Calculated properties

Q: What does rev-vdW-DF2 give for the band of the Si-O stretch of O bonded to Hf and Si (one mode per cell) at the reacting site after the step O-H* + HfCp(NMe2)3 → O-Hf(NMe2)3* + CpH on (101) surface of α-cristobalite SiO₂ with 4.9 Q³ silanols/nm² (1.6 nm² surface cell) (remark: such values missed their lab check in r2SCAN+rVV10; the product may have lower forms)?
A: The harmonic vibrational wavenumber ν̃ is 1040 cm-1.